Computed values

An O atom (bonded to 4 Zn; 3.54 Å from the defect) at an O vacancy holding one H (charge +1; as H on metal; the missing O was bonded to 4 Zn; nearest metals Zn at 1.9 Å, Zn at 1.9 Å, Zn at 2.1 Å, Zn at 2.6 Å and Zn at 3.2 Å) in amorphous In-Zn oxide (In:Zn = 1:5) was studied in HSE06 on r2SCAN geometries (remark: such values missed their lab check; a learned potential made the glass), where its ¹⁷O C_Q equals -3.43 MHz.
Within HSE06 on r2SCAN geometries, an O atom (bonded to 2 Ga and 1 Zn; 2.85 Å from the defect) at an O vacancy (charge +2; the missing O was bonded to 1 In, 2 Ga and 1 Zn; nearest metals In at 2.0 Å, Ga at 2.0 Å, Zn at 2.2 Å, Ga at 2.4 Å and Ga at 3.4 Å) in amorphous In-Ga-Zn oxide (In:Ga:Zn = 2:3:1) (remark: such values missed their lab check; a learned potential made the glass; includes a lasting rearrangement of the glass) is found to have a ¹⁷O C_Q of 5.00 MHz.
An O atom (bonded to 4 In at 2.05 to 2.53 Å) in amorphous In-Ga-Zn oxide (In:Ga:Zn = 4:1:1) (defect-free, quenched sample 7) was studied in HSE06 on r2SCAN geometries (remark: such values missed their lab check; a learned potential made the glass), where its ¹⁷O C_Q equals -3.28 MHz.
An O atom (bonded to 1 In and 2 Ga; 3.94 Å from the defect) at interstitial H (charge -1; as H on metal; nearest metals In at 1.9 Å, In at 2.0 Å, Ga at 3.2 Å, Ga at 3.2 Å and In at 3.5 Å) in In-Ga-O in the amorphous phase (In:Ga at. ratio 1:2) was studied in HSE06 on r2SCAN geometries (remark: such values missed their lab check; a learned potential made the glass; usually not the lowest form at this charge; includes a lasting rearrangement of the glass), where its ¹⁷O C_Q equals 5.28 MHz.
Within HSE06 on r2SCAN geometries, an O atom (bonded to 1 Ga and 2 Zn; 3.31 Å from the defect) at an O vacancy (charge +2; the missing O was bonded to 1 Ga and 3 Zn; nearest metals Zn at 2.0 Å, Zn at 2.0 Å, Ga at 2.2 Å, Zn at 2.8 Å and Ga at 3.0 Å) in amorphous In-Ga-Zn-O (In:Ga:Zn = 1:3:6) (remark: such values missed their lab check; a learned potential made the glass; includes a lasting rearrangement of the glass; the sign means little, as η is near 1) is found to have a ¹⁷O C_Q of 4.77 MHz.
An O atom (bonded to 2 Ga and 1 Zn; 3.32 Å from the defect) at an O vacancy with one H 2.5 Å away (charge -1; as H on metal; the missing O was bonded to 1 Ga and 3 Zn; the metals nearest to the vacant site are Ga at 1.6 Å, Zn at 1.6 Å, Zn at 1.7 Å, Zn at 2.5 Å and Ga at 3.2 Å) in Ga-Zn-O in the amorphous phase (Ga:Zn at. ratio 1:5) was studied in HSE06 on r2SCAN geometries (remark: such values missed their lab check; a learned potential made the glass; metals trap two of the electrons, and in HSE06 such forms are almost never as stable as charge +1), where its ¹⁷O C_Q equals 5.16 MHz.
Within HSE06 on r2SCAN geometries, an O atom (bonded to 1 In and 3 Zn; 3.10 Å from the defect) at two interstitial H from a split H2 (charge 0; as one H on metal and a hydroxyl; the metals nearest to either H are Zn at 1.6 Å, Zn at 1.7 Å, Zn at 2.5 Å, Zn at 2.5 Å and In at 2.7 Å) in In-Zn-O in the amorphous phase (In:Zn at. ratio 1:3) (remark: such values missed their lab check; a learned potential made the glass; includes a lasting rearrangement of the glass) is found to have a ¹⁷O C_Q of -2.67 MHz.
An O atom (bonded to 1 In and 2 Ga at 1.84 to 2.20 Å) in In-Ga-O in the amorphous phase (In:Ga at. ratio 1:1) (pristine structure from quench run 6) was studied in r²SCAN (remark: such values missed their lab check; a learned potential made the glass), where its ¹⁷O C_Q equals -6.01 MHz and its quadrupolar asymmetry parameter η_Q equals 0.62.